Task: estimate the WC result for SnAu in No. 166 (remark: doubtful: it includes the strain energy of another functional's geometry).
Answer: ΔE relative to P63/mmc 54.74 meV/atom

Task: estimate the PET-OMat-S (machine-learned potential) result for AlTi2N in No. 160.
Answer: ΔE relative to P63/mmc 21.50 meV/atom